Calculated properties

MoOCl₂ on Mo(321) by detailed balance with unit sticking on RPBE//rev-vdW-DF2 (remark: the same calculation in rev-vdW-DF2 missed its lab check on binding energies; some starts fell apart, so it may be short-lived) => base-10 logarithm of the desorption rate constant in s⁻¹ at 200 °C -27.4, base-10 logarithm of the desorption rate constant in s⁻¹ at 300 °C -19.3, base-10 logarithm of the desorption rate constant in s⁻¹ at 400 °C -13.7
Zn(Me-amd)(C2H5) adsorbed on Ni(111), Me-amd: N,N'-dimethylacetamidinate by detailed balance with unit sticking on optB88-vdW//rev-vdW-DF2 (remark: the same calculation in rev-vdW-DF2 missed its lab check on binding energies; some starts fell apart, so it may be short-lived) => base-10 logarithm of the desorption rate constant in s⁻¹ at 200 °C -6.5, base-10 logarithm of the desorption rate constant in s⁻¹ at 300 °C -1.7, base-10 logarithm of the desorption rate constant in s⁻¹ at 400 °C 1.6
SiF₄ on Ru(0001) by detailed balance with unit sticking on rev-vdW-DF2 (remark: this method missed its lab check on binding energies) => base-10 logarithm of the desorption rate constant in s⁻¹ at 200 °C 13.0, base-10 logarithm of the desorption rate constant in s⁻¹ at 300 °C 13.2, base-10 logarithm of the desorption rate constant in s⁻¹ at 400 °C 13.3
Al(CH3)2F adsorbed on Rh(111) by detailed balance with unit sticking on r²SCAN+rVV10//rev-vdW-DF2 (remark: the same calculation in rev-vdW-DF2 missed its lab check on binding energies; some starts fell apart, so it may be short-lived; the slab's lower magnetic state isn't used) => base-10 logarithm of the desorption rate constant in s⁻¹ at 200 °C -7.6, base-10 logarithm of the desorption rate constant in s⁻¹ at 300 °C -3.3, base-10 logarithm of the desorption rate constant in s⁻¹ at 400 °C -0.2
CH3CHCH2 adsorbed on Mo/N-terminated β-Mo2N(001) by detailed balance with unit sticking on r²SCAN+rVV10//rev-vdW-DF2 (remark: the same calculation in rev-vdW-DF2 missed its lab check on binding energies) => base-10 logarithm of the desorption rate constant in s⁻¹ at 200 °C -0.3, base-10 logarithm of the desorption rate constant in s⁻¹ at 300 °C 2.9, base-10 logarithm of the desorption rate constant in s⁻¹ at 400 °C 5.2
atomic I adsorbed on Si-terminated TaSi2(10-12) by detailed balance with unit sticking on optB88-vdW//rev-vdW-DF2 (remark: the same calculation in rev-vdW-DF2 missed its lab check on binding energies; the surface itself rearranges) => base-10 logarithm of the desorption rate constant in s⁻¹ at 200 °C -14.6, base-10 logarithm of the desorption rate constant in s⁻¹ at 300 °C -9.6, base-10 logarithm of the desorption rate constant in s⁻¹ at 400 °C -6.0
Al(N(CH3)2)(C2H5)2 adsorbed on Al/Sc-terminated Al3Sc(111) by detailed balance with unit sticking on r²SCAN+rVV10//rev-vdW-DF2 (remark: the same calculation in rev-vdW-DF2 missed its lab check on binding energies) => base-10 logarithm of the desorption rate constant in s⁻¹ at 200 °C -0.7, base-10 logarithm of the desorption rate constant in s⁻¹ at 300 °C 2.8, base-10 logarithm of the desorption rate constant in s⁻¹ at 400 °C 5.3
SiF₂I₂ adsorbed on the Co/Si-terminated CoSi(100) surface by detailed balance with unit sticking on rev-vdW-DF2 (remark: this method missed its lab check on binding energies) => base-10 logarithm of the desorption rate constant in s⁻¹ at 200 °C 4.4, base-10 logarithm of the desorption rate constant in s⁻¹ at 300 °C 6.5, base-10 logarithm of the desorption rate constant in s⁻¹ at 400 °C 8.0
HCN on W(110) by detailed balance with unit sticking on rev-vdW-DF2 (remark: this method missed its lab check on binding energies) => base-10 logarithm of the desorption rate constant in s⁻¹ at 200 °C -20.9, base-10 logarithm of the desorption rate constant in s⁻¹ at 300 °C -14.3, base-10 logarithm of the desorption rate constant in s⁻¹ at 400 °C -9.6
AlH2(acac) adsorbed on Al/Rh-terminated RhAl(110), acac: acetylacetonate by detailed balance with unit sticking on RPBE//rev-vdW-DF2 (remark: the same calculation in rev-vdW-DF2 missed its lab check on binding energies) => base-10 logarithm of the desorption rate constant in s⁻¹ at 200 °C -6.1, base-10 logarithm of the desorption rate constant in s⁻¹ at 300 °C -1.9, base-10 logarithm of the desorption rate constant in s⁻¹ at 400 °C 0.9
Pt(CH2CHCH2)2 adsorbed on Si-terminated PtSi(011) (axes b < a < c) by detailed balance with unit sticking on optB88-vdW//rev-vdW-DF2 (remark: the same calculation in rev-vdW-DF2 missed its lab check on binding energies) => base-10 logarithm of the desorption rate constant in s⁻¹ at 200 °C -23.3, base-10 logarithm of the desorption rate constant in s⁻¹ at 300 °C -16.2, base-10 logarithm of the desorption rate constant in s⁻¹ at 400 °C -11.2
CH₂CO surface species on a CoSi₂(111) slab with silicon termination by detailed balance with unit sticking on RPBE//rev-vdW-DF2 (remark: the same calculation in rev-vdW-DF2 missed its lab check on binding energies) => base-10 logarithm of the desorption rate constant in s⁻¹ at 200 °C 9.3, base-10 logarithm of the desorption rate constant in s⁻¹ at 300 °C 10.8, base-10 logarithm of the desorption rate constant in s⁻¹ at 400 °C 11.9
Al(N(CH3)2)I2 adsorbed on Al-terminated θ-CuAl2(001) by detailed balance with unit sticking on optB88-vdW//rev-vdW-DF2 (remark: the same calculation in rev-vdW-DF2 missed its lab check on binding energies) => base-10 logarithm of the desorption rate constant in s⁻¹ at 200 °C -7.1, base-10 logarithm of the desorption rate constant in s⁻¹ at 300 °C -2.7, base-10 logarithm of the desorption rate constant in s⁻¹ at 400 °C 0.4
CO₂ surface species on a RuAl(100) slab with aluminum termination by detailed balance with unit sticking on optB88-vdW//rev-vdW-DF2 (remark: the same calculation in rev-vdW-DF2 missed its lab check on binding energies) => base-10 logarithm of the desorption rate constant in s⁻¹ at 200 °C -1.0, base-10 logarithm of the desorption rate constant in s⁻¹ at 300 °C 2.1, base-10 logarithm of the desorption rate constant in s⁻¹ at 400 °C 4.2
TiCl₄–TiSi₂(131) adsorption system (Strukturbericht C54 substrate, Si/Ti termination, Miller indices in the a < b < c setting) by detailed balance with unit sticking on optB88-vdW//rev-vdW-DF2 (remark: the same calculation in rev-vdW-DF2 missed its lab check on binding energies) => base-10 logarithm of the desorption rate constant in s⁻¹ at 200 °C -16.6, base-10 logarithm of the desorption rate constant in s⁻¹ at 300 °C -10.7, base-10 logarithm of the desorption rate constant in s⁻¹ at 400 °C -6.6
MoOBr₄ adsorbed on tetragonal MoSi₂(110) with mixed Mo/Si termination by detailed balance with unit sticking on RPBE//rev-vdW-DF2 (remark: the same calculation in rev-vdW-DF2 missed its lab check on binding energies) => base-10 logarithm of the desorption rate constant in s⁻¹ at 200 °C -19.0, base-10 logarithm of the desorption rate constant in s⁻¹ at 300 °C -12.6, base-10 logarithm of the desorption rate constant in s⁻¹ at 400 °C -8.2
SiFI₃ surface species on a Mo₃Si(110) slab with silicon termination by detailed balance with unit sticking on rev-vdW-DF2 (remark: this method missed its lab check on binding energies; some starts fell apart, so it may be short-lived) => base-10 logarithm of the desorption rate constant in s⁻¹ at 200 °C -7.1, base-10 logarithm of the desorption rate constant in s⁻¹ at 300 °C -2.9, base-10 logarithm of the desorption rate constant in s⁻¹ at 400 °C 0.1
atomic I adsorbed on Al-terminated Al3Ti(110) by detailed balance with unit sticking on RPBE//rev-vdW-DF2 (remark: the same calculation in rev-vdW-DF2 missed its lab check on binding energies) => base-10 logarithm of the desorption rate constant in s⁻¹ at 200 °C -10.3, base-10 logarithm of the desorption rate constant in s⁻¹ at 300 °C -6.1, base-10 logarithm of the desorption rate constant in s⁻¹ at 400 °C -3.1
[Al(N(CH₃)₂)2Cl] adsorbed on a γ-TiAl(110) slab terminated by Al atoms by detailed balance with unit sticking on r²SCAN+rVV10//rev-vdW-DF2 (remark: the same calculation in rev-vdW-DF2 missed its lab check on binding energies; the slab's lower magnetic state isn't used) => base-10 logarithm of the desorption rate constant in s⁻¹ at 200 °C -11.7, base-10 logarithm of the desorption rate constant in s⁻¹ at 300 °C -6.2, base-10 logarithm of the desorption rate constant in s⁻¹ at 400 °C -2.4
CH₃CCH on Cu(111) by detailed balance with unit sticking on r²SCAN+rVV10//rev-vdW-DF2 (remark: the same calculation in rev-vdW-DF2 missed its lab check on binding energies) => base-10 logarithm of the desorption rate constant in s⁻¹ at 200 °C -1.7, base-10 logarithm of the desorption rate constant in s⁻¹ at 300 °C 1.5, base-10 logarithm of the desorption rate constant in s⁻¹ at 400 °C 3.7
NO adsorption on Ru/Si-terminated CsCl-type RuSi(110) by detailed balance with unit sticking on rev-vdW-DF2 (remark: this method missed its lab check on binding energies) => base-10 logarithm of the desorption rate constant in s⁻¹ at 200 °C -4.7, base-10 logarithm of the desorption rate constant in s⁻¹ at 300 °C -1.1, base-10 logarithm of the desorption rate constant in s⁻¹ at 400 °C 1.4
ScBr₃ on the Sc/Si-terminated ScSi(010) surface (c < a < b setting) by detailed balance with unit sticking on optB88-vdW//rev-vdW-DF2 (remark: the same calculation in rev-vdW-DF2 missed its lab check on binding energies; the program warned about an electronic state) => base-10 logarithm of the desorption rate constant in s⁻¹ at 200 °C -25.9, base-10 logarithm of the desorption rate constant in s⁻¹ at 300 °C -18.4, base-10 logarithm of the desorption rate constant in s⁻¹ at 400 °C -13.1
cyclo[CH(SiH₃)CHCHCHCH] adsorbate on Ni-terminated Ni₂Si(100) in the δ phase (setting with b < a < c) by detailed balance with unit sticking on RPBE//rev-vdW-DF2 (remark: the same calculation in rev-vdW-DF2 missed its lab check on binding energies) => base-10 logarithm of the desorption rate constant in s⁻¹ at 200 °C 2.8, base-10 logarithm of the desorption rate constant in s⁻¹ at 300 °C 5.7, base-10 logarithm of the desorption rate constant in s⁻¹ at 400 °C 7.7
CH₂CCHCCH adsorbed on the Al/Co-terminated CoAl(110) surface by detailed balance with unit sticking on r²SCAN+rVV10//rev-vdW-DF2 (remark: the same calculation in rev-vdW-DF2 missed its lab check on binding energies; the slab's lower magnetic state isn't used) => base-10 logarithm of the desorption rate constant in s⁻¹ at 200 °C -33.5, base-10 logarithm of the desorption rate constant in s⁻¹ at 300 °C -24.2, base-10 logarithm of the desorption rate constant in s⁻¹ at 400 °C -17.7
SiH₂Cl₂ bound to the Si-terminated (210) face of HfSi (unit cell with b < c < a) by detailed balance with unit sticking on RPBE//rev-vdW-DF2 (remark: the same calculation in rev-vdW-DF2 missed its lab check on binding energies) => base-10 logarithm of the desorption rate constant in s⁻¹ at 200 °C 10.4, base-10 logarithm of the desorption rate constant in s⁻¹ at 300 °C 11.5, base-10 logarithm of the desorption rate constant in s⁻¹ at 400 °C 12.2
CH₃N(CH₃)CH₂C(CH₃)O adsorbed on the Ni/Si-terminated NiSi(111) surface by detailed balance with unit sticking on r²SCAN+rVV10//rev-vdW-DF2 (remark: the same calculation in rev-vdW-DF2 missed its lab check on binding energies) => base-10 logarithm of the desorption rate constant in s⁻¹ at 200 °C -11.8, base-10 logarithm of the desorption rate constant in s⁻¹ at 300 °C -6.1, base-10 logarithm of the desorption rate constant in s⁻¹ at 400 °C -2.1
CH₃Br bound to the Si-terminated (210) face of TiSi (unit cell with b < c < a) by detailed balance with unit sticking on optB88-vdW//rev-vdW-DF2 (remark: the same calculation in rev-vdW-DF2 missed its lab check on binding energies) => base-10 logarithm of the desorption rate constant in s⁻¹ at 200 °C 6.9, base-10 logarithm of the desorption rate constant in s⁻¹ at 300 °C 8.3, base-10 logarithm of the desorption rate constant in s⁻¹ at 400 °C 9.2
Ir(211) with adsorbed cyclo-CH₂CH₂CH₂CH₂CH₂CH₂CH₂CH₂ by detailed balance with unit sticking on r²SCAN+rVV10//rev-vdW-DF2 (remark: the same calculation in rev-vdW-DF2 missed its lab check on binding energies) => base-10 logarithm of the desorption rate constant in s⁻¹ at 200 °C 3.2, base-10 logarithm of the desorption rate constant in s⁻¹ at 300 °C 5.5, base-10 logarithm of the desorption rate constant in s⁻¹ at 400 °C 7.1
cyclic C(CHCH₃)CHCHCHCH adsorbed on Si-terminated NiSi₂(111) by detailed balance with unit sticking on rev-vdW-DF2 (remark: this method missed its lab check on binding energies) => base-10 logarithm of the desorption rate constant in s⁻¹ at 200 °C -4.0, base-10 logarithm of the desorption rate constant in s⁻¹ at 300 °C 0.0, base-10 logarithm of the desorption rate constant in s⁻¹ at 400 °C 2.8
AlH₂I surface species on an Al₃Ta(110) slab with aluminum termination by detailed balance with unit sticking on optB88-vdW//rev-vdW-DF2 (remark: the same calculation in rev-vdW-DF2 missed its lab check on binding energies) => base-10 logarithm of the desorption rate constant in s⁻¹ at 200 °C -5.3, base-10 logarithm of the desorption rate constant in s⁻¹ at 300 °C -1.4, base-10 logarithm of the desorption rate constant in s⁻¹ at 400 °C 1.4
adsorbed cyclo[CH₂CH₂CH₂CH₂CH₂CH₂] on the Si-terminated tetragonal WSi₂(112) surface by detailed balance with unit sticking on rev-vdW-DF2 (remark: this method missed its lab check on binding energies) => base-10 logarithm of the desorption rate constant in s⁻¹ at 200 °C 10.9, base-10 logarithm of the desorption rate constant in s⁻¹ at 300 °C 11.6, base-10 logarithm of the desorption rate constant in s⁻¹ at 400 °C 12.0
CpH adsorbed on N-terminated ε-TaN(10-11) by detailed balance with unit sticking on optB88-vdW//rev-vdW-DF2 (remark: the same calculation in rev-vdW-DF2 missed its lab check on binding energies) => base-10 logarithm of the desorption rate constant in s⁻¹ at 200 °C -9.3, base-10 logarithm of the desorption rate constant in s⁻¹ at 300 °C -4.4, base-10 logarithm of the desorption rate constant in s⁻¹ at 400 °C -1.1